Task: estimate the r²SCAN result for mu-Fe7Ta6.
Answer: magnetic moment 1.03 μ_B/atom